| compound | symmetry | system | method | remark | mean atomic volume [Å³/atom] |
|---|---|---|---|---|---|
| Ge₂S₃SnTe | Cm, #8 | - | DFT-r2SCAN | doubtful: it relaxed to a cell whose proportions differ from the given one's by over 8% | 25.3 |
| Pt₃S₂Se₄ | P3m1, #156 | - | rev-vdW-DF2 | - | 20.2 |
| CaCd5 | P6/mmm | - | MS-B86bl | - | 24.2 |
| GaInSSe₂ | Cc, #9 | -1.5% biaxial strain parallel to (010) | vdW-DF | - | 28.5 |